First-principles data

## PbMgSeTe in P3m1, at 3 GPa
PBEsol results
remark: doubtful
me*: 0.38 m_0

## GeSi9 in I-4m2, no. 119
LDA results
average volume per atom: 19.8 Å³ per atom

## NbTiSi4 in C2/m, no. 12
WC results
DOS near EF (about ±0.4 eV): 0.406 states/eV per atom

## InAl2As3 in I-4m2
LDA results
G_Hill: 35.78 GPa
E_Hill: 91.71 GPa
C11: 126.0 GPa
C12: 31.15 GPa
C13: 54.09 GPa

## SnPtS4 in P2/m, no. 10
PBE+D3(BJ) results
enthalpy of formation: -0.51 eV atom⁻¹

## NaTa3O8 in Pmmn, +1.2% uniaxial strain along [010]
SCAN results
calculated min. direct gap: 3.609 eV

## Zr4RuPt3Si4 in Pm, no. 6, uniaxial strain ∥ [010]: +3%, transverse dimensions constant
revPBE results
DOS near EF (about ±0.4 eV): 0.540 states/eV per atom

## TaWCo6 in P4/mmm, no. 123, lattice parameters set to TaWRu6 values
r2SCAN results
net spin moment: 1.22 μB per atom

## AuNi2Sn in Fm-3m, no. 225
SevenNet-l3i5 (machine-learned potential) results
lowest ω_opt(Γ) (< 0 if imaginary): 102.0 1/cm

## MnFeNi4Pd2 in P-4m2, no. 115
RPBE results
net spin moment: 1.24 μB per atom

## SnWO5 in Pm, no. 6, ε_biax = -1.5% in the (001) plane
PBE results
calculated min. direct gap: 1.009 eV

## 15R-ZnS in R3m, no. 160, -3.6% uniaxial strain parallel to [11-20]
PET-OMat-S (machine-learned potential) results
E_strain: 7.842 meV per atom
tension-positive uniaxial stress: -3.480 GPa

## Cd3SSe2 in Cm, no. 8, -0.5% uniaxial strain parallel to [001]
PBEsol results
directionally averaged hole effective mass (harmonic mean): 0.233 m_0
E_strain: 0.157 meV per atom
tension-positive uniaxial stress: -0.294 GPa

## 1T-HfS2 in P-3m1, no. 164
PBE+D3(BJ) results
crystallographic density Dx: 6.243 g cm⁻³
avg. NN distance rNN: 2.536 angstrom
unit-cell edge length a: 3.598 angstrom
unit-cell edge length c: 5.755 angstrom
mean distance between the sulfur site and the 3 closest atoms: 2.536 angstrom
measured: density = 6 g/cm³ (hexagonal), a = 3.64 Å (hexagonal)

## Mg3Cu2O5 in I4/mmm, no. 139
PBE results
lowest ω_opt(Γ) (< 0 if imaginary): 114.1 1/cm

## Sr2TiPbO6 in P4/mmm, no. 123
PBE results
enthalpy of formation: -2.31 eV atom⁻¹

## Sn3GeO8 in Cmmm, no. 65
HSE06@PBE results
calculated VBM–CBM gap: 2.30 eV

## InSrH3 in Pm-3m
PBEsol results
remark: without LO-TO splitting
highest optical phonon frequency at Γ: 509 1/cm

## Hg3S2Te in C2, +1.2% biaxial strain in the (100) plane
PBE+D3(BJ) results
unit-cell edge length a: 7.587 angstrom
length of lattice vector b: 4.266 angstrom
unit-cell edge length c: 9.802 angstrom
crystallographic density Dx: 8.310 g cm⁻³
avg. NN distance rNN: 2.464 angstrom
smallest first-neighbour distance of mercury: 2.384 angstrom

## RbMnTe2 in I-4m2, no. 119
PBEsol results
net spin moment: 1.00 μB per atom

## NbPtSe4 in P2/m, at 8 GPa
PBE+D3(BJ) results
DOS near EF (about ±0.2 eV): 0.688 states/eV per atom

## Ge3SSe2 in Immm, no. 71
PET-MAD-S 1.6 (machine-learned potential) results
lowest ω_opt(Γ) (< 0 if imaginary): -141.9 1/cm

## FeCoNi2 in Cmmm, no. 65
rSCAN results
DOS near EF (about ±0.2 eV): 0.627 states/eV per atom
mean Fermi velocity ⟨vF⟩: 4.091 10⁵ m/s
electron spin polarization in an energy window around EF: -59.54 %
maximum spin magnetic moment on a single atom: 3.000 μ_B

## LiBiZr2S6 in Pmm2
PBEsol results
enthalpy of formation: -1.09 eV atom⁻¹

## TaNbCN in P3m1
optB86b-vdW results
DOS near EF (about ±0.2 eV): 0.615 states/eV per atom
mean Fermi velocity ⟨vF⟩: 3.672 10⁵ m/s

## Hf3Nb3C4 in P3m1, at 8 GPa
r2SCAN results
DOS near EF (about ±0.2 eV): 0.540 states/eV per atom

## IrS2 in Pa-3
PBE results
DOS near EF (about ±0.4 eV): 0.662 states/eV per atom

## InGaS3 in R3c, no. 161, (0001) plane strained biaxially by +3%, remaining dimensions unchanged
SevenNet-l3i5+D3(BJ) (machine-learned potential) results
remark: without LO-TO splitting
highest optical phonon frequency at Γ: 323 1/cm

## MgZnTe2 in R-3m
PBE results
mean Fermi velocity ⟨vF⟩: 4.354 10⁵ m/s

## Al3P2As in Imm2, no. 44
PET-OMAD-S (machine-learned potential) results
lowest ω_opt(Γ) (< 0 if imaginary): 102.0 1/cm

## In3AlN4 in C2/m, no. 12, +2% uniaxial strain parallel to [001]
PBEsol results
unit-cell edge length a: 10.11 angstrom
length of lattice vector b: 4.522 angstrom
unit-cell edge length c: 9.206 angstrom
crystallographic density Dx: 7.598 g cm⁻³
avg. NN distance rNN: 2.170 angstrom
smallest first-neighbour distance of aluminum: 2.090 angstrom

## MgSn2ZnO4 in P4/nmm, no. 129
HSEsol results
calculated VBM–CBM gap: 2.13 eV